NiSc2O5 (Cmcm) | r2SCAN+U | volume 12.0 Å3/atom